First-principles data

[r²SCAN+rVV10//rev-vdW-DF2] SiH4 adsorbed on the Si-terminated Mo3Si(110) surface precovered with 8.9 Si atoms/nm², 1.35 nm² cell (remark: the same calculation in rev-vdW-DF2 missed its lab check on clean surfaces; it binds differently on the clean surface): adsorption energy penalty vs. the clean surface (positive = weaker binding) = 1.25 eV
[r²SCAN ΔSCF on r²SCAN+rVV10 geometries] (111)-oriented CoSi2 with a bare surface ending in the atomic planes Si, Co, Si, C atom (in a molecule with no bond to the surface; bonded to 3 H and C; one of 3 alike) of intact adsorbed GaEt3, coverage 0.91 per nm² (remark: its lab check passed, but had no case like this; at best metastable, as a reacted form is lower): BE(C 1s) relative to the Fermi edge with single-line experimental calibration = 283.38 eV